Relaxed structures from a DFT study of the gas-phase ligand exchange RhCl3 + SiH(CH3)3 → RhHCl2 + SiCl(CH3)3

They can include metastable forms and fragments. Learned potentials proposed many of the starting structures.

The products' complex (3 C, 3 Cl, 10 H, 1 Rh and 1 Si atoms, singlet), relaxed in ωB97X-D3(BJ):
18
pbc="F F F"
Rh -0.545 2.68 -1.576
Cl 1.596 2.361 -1.128
Cl -1.272 1.373 0.334
Cl -0.27 4.026 -3.304
C 1.299 -0.046 1.618
H 1.944 0.701 1.134
H 0.97 0.348 2.592
H 1.888 -0.96 1.799
Si -0.15 -0.45 0.545
H -0.584 1.498 -2.478
C 0.275 -1.043 -1.154
H -0.625 -1.135 -1.78
H 0.739 -2.041 -1.074
H 0.986 -0.365 -1.646
C -1.376 -1.557 1.395
H -0.91 -2.535 1.599
H -2.265 -1.726 0.769
H -1.702 -1.13 2.356

The reactants' complex (3 C, 3 Cl, 10 H, 1 Rh and 1 Si atoms, singlet), relaxed in ωB97X-D3(BJ):
18
pbc="F F F"
Rh 1.531 0.378 -1.155
Cl 2.846 2.161 -1.21
Cl 2.949 -0.74 0.255
Cl 0.168 1.215 -2.796
C 0.027 -0.368 2.038
H -0.854 -0.851 2.491
H 0.197 0.582 2.569
H 0.913 -1.002 2.169
Si -0.311 -0.047 0.254
H 0.946 1.264 -0.059
C -0.058 -1.499 -0.907
H 0.162 -2.389 -0.3
H -0.961 -1.603 -1.526
H 0.767 -1.494 -1.66
C -1.842 0.943 -0.012
H -2.692 0.433 0.473
H -2.048 1.082 -1.08
H -1.74 1.936 0.456
